compound  space group  system  theory  remark  result
Ni2Al3  P-3m1  off-center N on Ni's site  r²SCAN  not checked against measurements  ΔEf relative to the most stable N site (Ni-rich limit set by E_f = 0 for a native defect) 0.12 eV; ΔEf relative to the most stable N site (Al-rich limit set by E_f = 0 for a native defect) 0.00 eV; formation energy relative to the most stable N site, at the midpoint of the chemical potential range 0.00 eV
amorphous Si3N4 with 4.3 NH2 and 4.3 NH per nm²  -  reaction Ru(tmm)(CO)3 → Ru(tmm)(CO)2* + CO (Ru(tmm)(CO)3 = tricarbonyl(trimethylenemethane)ruthenium) at a full inhibitor layer of butanoic acid (bound by nPrCOOH + NH2* → C4H7O2* + NH3; 4.3 per nm²), 1.16 nm² cell, gas at 10 Pa  transition-state theory on ωB97M-V//r2SCAN+rVV10  not checked against measurements; from a constrained structure, not a true saddle; its edge-sharing tetrahedra may be unusually reactive; one patch of a glass that a learned potential made; the final products' energy is unknown; the slab has a lower form; with estimated vibrations  log10 of the net turnover frequency in s⁻¹ at 150 °C, neglecting competing reactions -32.0; log10 of the net turnover frequency in s⁻¹ at 250 °C, neglecting competing reactions -25.9; log10 of the net turnover frequency in s⁻¹ at 350 °C, neglecting competing reactions -21.8
free-standing ZrO2 slab (parent phase: tetragonal P42/nmc, orientation: (001), cation layers: 6)  -  Miller indices referred to a 3.6 × 3.6 × 5.2 Å cell, under +3% biaxial strain, clean surfaces, symmetry-constrained  LDA on r2SCAN+rVV10 geometries  not checked against measurements  parent-crystal energy at the film's strain, referenced to the bulk monoclinic P21/c phase at zero strain 224.1 meV per cation
gaseous Ir(NMe2)  -  name: (dimethylamido)iridium  ωB97X-D3(BJ)  -  Ir–N separation 1.849 Å
an isolated pair of neutral K and Pb atoms  -  lowest electronic state found, relative to the separate atoms  scalar-relativistic MP2  not checked against measurements  potential energy of interaction with the atoms 0.4 Å apart 4188.1 eV; potential energy of interaction with the atoms 0.45 Å apart 2975.9 eV; potential energy of interaction with the atoms 0.6 Å apart 1246.1 eV; potential energy of interaction with the atoms 0.7 Å apart 738.1 eV; potential energy of interaction with the atoms 0.8 Å apart 451.4 eV; potential energy of interaction with the atoms 0.9 Å apart 287.8 eV
C15 NaAu2  -  DFT-r2SCAN optimised crystal structure  r2SCAN + Boltzmann transport with a constant relaxation time  this method missed its lab check on Hall coefficients for a constant mean free path  initial slope dρ_H/dB of the ordinary Hall resistivity at 295 K (negative if electron-like) -0.707 ×10⁻¹⁰ m³/C
Co(CH3N(CH2)CH2CH2N(CH3)CH3) adsorbed on Si-terminated CoSi2(111)  -  -  rev-vdW-DF2  -  net atoms-in-molecules (AIM) charge of the adsorbate 0.09 e; work-function difference between the surface with and without the adsorbate, one adsorbate per 1.12 nm² -1.95 eV; highest harmonic vibrational frequency of the adsorbate 3081 1/cm
gaseous Mo(MeCp)(CO)⁻  -  triplet, anion of: carbonyl(methylcyclopentadienyl)molybdenum  PBE0-D3(BJ)//ωB97X-D3(BJ)  a ground state's spin is unsure  Eel(quintet) − Eel(triplet) 0.00 eV
gaseous NiCl2(NCMe)  -  name: (acetonitrile)dichloronickel  binary-encounter-Bethe (BEB) theory on Hartree-Fock orbitals with an ωB97M-V threshold  not checked against measurements; Hartree-Fock's electronic state may differ from DFT's  peak total electron-impact ionisation cross-section 14.7 Å²; incident electron energy at maximum ionization cross section 78 eV
the reaction AlBr2I* → AlBr2* + I* on Al-terminated γ-TiAl(110)  -  -  rev-vdW-DF2  this method missed its lab check; the saddle is mainly another motion than the bond's breaking  intrinsic activation energy of the surface step, from the adsorbed reactant 0.06 eV; apparent activation barrier, referenced to the gas-phase reactant -2.13 eV
thermal ALD of NbSi2 on Si-terminated NbSi2(10-12) from NbI5, then SiH2Cl2  -  doses: 10 Pa for 2 s then 100 Pa for 10 s, with 5 s purges  a mean-field microkinetic model on r2SCAN+rVV10//rev-vdW-DF2 (worse than guessing on published processes)  this model missed its lab check; saturation is unsure, as dense layers rebuild the surface; etching; that may be false, as this functional puts deposition too far uphill; the amount may depend on the film's assumed reach  net Nb atom uptake per ALD cycle at 200 °C -0.89 atoms/nm²; net Si atom uptake per ALD cycle at 200 °C -1.8 atoms/nm²; net Nb atom uptake per ALD cycle at 300 °C -5.0 atoms/nm²; net Si atom uptake per ALD cycle at 300 °C -10 atoms/nm²; net Nb atom uptake per ALD cycle at 400 °C -5.0 atoms/nm²; net Si atom uptake per ALD cycle at 400 °C -10 atoms/nm²
amorphous In-Ga-Zn-O (In:Ga:Zn = 4:1:1)  -  O atom (neighbours In at 2.14 Å (which has 5 O), In at 2.18 Å (5 O), In at 2.22 Å (4 O), In at 2.23 Å (5 O); 2.48 Å from the defect) at an O vacancy (charge 0; the missing O was bonded to 3 In; nearest metals In at 1.5 Å, In at 1.9 Å, In at 2.9 Å, In at 3.5 Å and In at 3.7 Å), 1 eV broadening, energies calibrated against the measured ZnO peak  LAK with a full core hole on r2SCAN geometries  not checked against measurements; a learned potential made the glass; the structure isn't a minimum in HSE06  X-ray absorption cross-section σ at O K-edge peak 1 of 2 1.13 Mb; O K-edge XAS intensity at the top of peak 2 of 2 (as a cross section) 0.74 Mb